First-principles data

bare Mo(110), ordered monolayer of the thiol C6HF5S (R-SH → RS* + ½ H2, R = pentafluorophenyl), 2.86 molecules per nm², 1 per cell by rev-vdW-DF2 (remark: not checked against measurements) -> φ (uncoated substrate) 4.87 eV